Calculations on Ir_6 on clean α-MoO3(010) with r²SCAN+rVV10 (remark: this method missed its lab check; reactions weren't searched for, so a lower one may exist) yield a ΔE (surface-bond-breaking vs lowest-energy intact configuration) of -0.02 eV.
With DD-PBE0 on HSE06 geometries, we obtain for interstitial gallium (Ga_i) in cubic gallium monophosphide (charge +2, spin 1/2, about Td symmetry, nucleus: P with 4 Ga at 2.35 to 2.36 Å, 9.74 Å from the atom with the most spin, mean of 12 alike) (remark: the isotropic part lacks core polarization) an isotropic component of the phosphorus-31 hyperfine tensor of 5.51 MHz and an anisotropic part of the ³¹P hyperfine tensor, (A∥ − a_iso)/2 of 0.90 MHz.
With r²SCAN+rVV10, we obtain for Sb_4 cluster adsorbed on W(110) (unreacted adsorbed state) (remark: this method missed its lab check; a much lower form may have been missed; a larger cell may hold a lower, longer shape) an energy of the heaped or upright form less the flat-lying form of 5.17 eV.
Calculations on an O atom (of a hydroxyl; neighbours Ga at 1.92 Å (which has 5 O), Zn at 2.09 Å (4 O), Zn at 2.13 Å (4 O); H at 0.979 Å; 0.98 Å from the defect) at interstitial H (charge +1; as a hydroxyl; nearest metals Zn at 2.4 Å, Zn at 2.4 Å, Zn at 2.4 Å, Ga at 2.4 Å and In at 2.7 Å) in underdense amorphous InGaZnO4 of density 5.53 g/cm³ with LAK ΔSCF on r²SCAN geometries (remark: a learned potential made the glass; without the cell's charged background, about 0.2 eV higher per unit of positive charge) yield a XPS chemical shift ΔEb of the O 1s level relative to its mean in the defect-free film of 1.87 eV.